DFT results

Task: estimate the RPBE + harmonic transition-state theory on rescaled r²SCAN geometries and vibrations result for an added hydrogen atom in amorphous Ru72B28 (mean over cells, no tunneling) (remark: the same calculation in r2SCAN missed its lab check on diffusion barriers; for H in metallic glasses such barriers are mostly above the measured ones; a learned potential made the glass; may be off by several orders of magnitude).
Answer: log10 of the diffusivity in m²/s (25 °C) -18.4, log10 of the diffusivity in m²/s (100 °C) -16.0 and log10 of the diffusivity in m²/s (400 °C) -11.9

Task: estimate the RPBE + harmonic transition-state theory on rescaled r²SCAN geometries and vibrations result for P hopping between interstitial positions in Ni3Si (Pm-3m, no. 221) (on the way P takes a site of Ni and pushes that atom out) (remark: not checked against measurements; the small cell strains the interstitial, raising its energy; the small cell strains the saddle, raising its energy; one saddle of the network is mostly a move of host atoms, with an assumed prefactor; one hop wasn't confirmed by a DFT saddle, so a barrier may be higher; most of the impurity would be trapped at vacancies, so a measured diffusivity would be lower).
Answer: log10 of the diffusivity in m²/s (100 °C) -13.7, log10 of the diffusivity in m²/s (400 °C) -10.8, log10 of the diffusivity in m²/s (800 °C) -9.5, activation energy of diffusion (Arrhenius slope at 400 °C) 0.48 eV and log10 of the diffusion prefactor D0 in m²/s (400 °C) -7.3

Q: What does PBEsol + harmonic transition-state theory on rescaled r²SCAN geometries and vibrations give for Cl hopping between interstitial positions in Ti2AlC (P63/mmc, no. 194) (in the fastest direction, within the (001) plane) (remark: not checked against measurements; one saddle of the network is mostly a move of host atoms, with an assumed prefactor; a lower path may have been missed; most of the impurity would be trapped at vacancies, so a measured diffusivity would be lower)?
A: The log10 of the diffusivity in m²/s (100 °C) is -19.5, the log10 of the diffusivity in m²/s (400 °C) is -13.2, the log10 of the diffusivity in m²/s (800 °C) is -10.3, the activation energy of diffusion (Arrhenius slope at 400 °C) is 1.04 eV and the log10 of the diffusion prefactor D0 in m²/s (400 °C) is -5.5.

Task: estimate the r²SCAN + harmonic transition-state theory result for S hopping between interstitial positions in Ti2N (P42/mnm, no. 136) (at rest S takes a site of N and pushes that atom out, in the slowest direction, within the (001) plane) (remark: not checked against measurements; the lowest interstitial has a host atom off its site, which may take a high barrier to reach; in the undisturbed crystal it would dissolve less, bind to vacancies more strongly and perhaps move faster; one saddle of the network is mostly a move of host atoms, with an assumed prefactor; reaching this path from the most stable site may cost more).
Answer: log10 of the diffusivity in m²/s (100 °C) -45.3, log10 of the diffusivity in m²/s (400 °C) -28.2, log10 of the diffusivity in m²/s (800 °C) -20.2, activation energy of diffusion (Arrhenius slope at 400 °C) 2.84 eV and log10 of the diffusion prefactor D0 in m²/s (400 °C) -6.9

Q: What does PBEsol + harmonic transition-state theory on rescaled r²SCAN geometries and vibrations give for He hopping between interstitial positions in NbAl3 (I4/mmm, no. 139) (in the fastest direction, within the (001) plane) (remark: not checked against measurements; one hop wasn't confirmed by a DFT saddle, so a barrier may be higher; most of the impurity would be trapped at vacancies, so a measured diffusivity would be lower)?
A: The log10 of the diffusivity in m²/s (100 °C) is -17.7, the log10 of the diffusivity in m²/s (400 °C) is -12.3, the log10 of the diffusivity in m²/s (800 °C) is -9.8, the activation energy of diffusion (Arrhenius slope at 400 °C) is 0.90 eV and the log10 of the diffusion prefactor D0 in m²/s (400 °C) is -5.6.

Q: What does RPBE + harmonic transition-state theory on rescaled r²SCAN geometries and vibrations give for an added chlorine atom in amorphous Ta4N (mean over cells, no tunneling) (remark: not checked against measurements; a most stable site has a host atom moved to another place, and a lower one may have been missed; for H in metallic glasses such barriers are mostly above the measured ones; a learned potential made the glass; may be off by several orders of magnitude)?
A: The log10 of the diffusivity in m²/s (25 °C) is -52.9, the log10 of the diffusivity in m²/s (100 °C) is -43.7 and the log10 of the diffusivity in m²/s (400 °C) is -27.3.

Task: estimate the r²SCAN + harmonic transition-state theory result for P hopping between interstitial positions in Al (Fm-3m, no. 225) (remark: not checked against measurements; the barrier differs much at the rougher settings that chose the path; most of the impurity would be trapped at vacancies, so a measured diffusivity would be lower).
Answer: log10 of the diffusivity in m²/s (100 °C) -10.7, log10 of the diffusivity in m²/s (400 °C) -9.4, log10 of the diffusivity in m²/s (800 °C) -8.8, activation energy of diffusion (Arrhenius slope at 400 °C) 0.22 eV and log10 of the diffusion prefactor D0 in m²/s (400 °C) -7.7

Q: What does r²SCAN + harmonic transition-state theory give for S migration by the interstitial mechanism in IrO2 (P42/mnm) (at rest S takes a site of O and pushes that atom out, in the fastest direction, along [001]) (remark: not checked against measurements; most of the impurity would be trapped at vacancies, so a measured diffusivity would be lower)?
A: The log10 of the diffusivity in m²/s (100 °C) is -25.3, the log10 of the diffusivity in m²/s (400 °C) is -16.8, the log10 of the diffusivity in m²/s (800 °C) is -12.9, the activation energy of diffusion (Arrhenius slope at 400 °C) is 1.41 eV and the log10 of the diffusion prefactor D0 in m²/s (400 °C) is -6.2.

Q: What does r²SCAN + harmonic transition-state theory give for Cl hopping between interstitial positions in Ta2AlC (P63/mmc, no. 194) (in the slowest direction, along [001]) (remark: not checked against measurements)?
A: The log10 of the diffusivity in m²/s (100 °C) is -93.1, the log10 of the diffusivity in m²/s (400 °C) is -54.1, the log10 of the diffusivity in m²/s (800 °C) is -36.1, the activation energy of diffusion (Arrhenius slope at 400 °C) is 6.47 eV and the log10 of the diffusion prefactor D0 in m²/s (400 °C) is -5.7.

Task: estimate the r²SCAN + harmonic transition-state theory result for Cl hopping between interstitial positions in V (Im-3m, no. 229) (remark: not checked against measurements; run without spin, though r2SCAN would give the crystal moments).
Answer: log10 of the diffusivity in m²/s (100 °C) -16.2, log10 of the diffusivity in m²/s (400 °C) -12.0, log10 of the diffusivity in m²/s (800 °C) -10.0, activation energy of diffusion (Arrhenius slope at 400 °C) 0.69 eV and log10 of the diffusion prefactor D0 in m²/s (400 °C) -6.8

Task: estimate the PBEsol + harmonic transition-state theory on rescaled r²SCAN geometries and vibrations result for an added nitrogen atom in amorphous W64B20N16 (mean over cells, no tunneling) (remark: not checked against measurements; a site's energy may be too low, if the glass itself settled; a most stable site has a host atom moved to another place, and a lower one may have been missed; a cell of the glass isn't fully settled; the settled glass's own saddles weren't calculated, which makes the barrier unsure; exchange with the host's own atoms wasn't searched, and may be easier; for H in metallic glasses such barriers are mostly above the measured ones; a learned potential made the glass; may be off by several orders of magnitude).
Answer: log10 of the diffusivity in m²/s (25 °C) -48.3, log10 of the diffusivity in m²/s (100 °C) -40.0 and log10 of the diffusivity in m²/s (400 °C) -25.1